As substituting for Si at the coincidence interface of tetragonal WSi2(110) with Ti-terminated TiN(111), one solute atom per 0.71 nm², matched at 4:9 surface cells, rotated by 0.2°, TiN strained by 1.2% and 0.4% | r²SCAN (remark: not checked against measurements; an idealized interface, with no sites tried inside the TiN; the conductor would break within itself first) | free-surface segregation energy from a substitutional site in bulk WSi2 (negative if bound) (solute on the TiN fracture surface): -2.29 eV